Calculated properties

[PBEsol at r²SCAN's lattice] HfO2 in Pca21, C on O's site, charge +3, at a 4-fold site of O, C1 symmetry: interatomic distance d_C–O from the defect C, averaged over 2 adjacent O atoms = 1.394 Å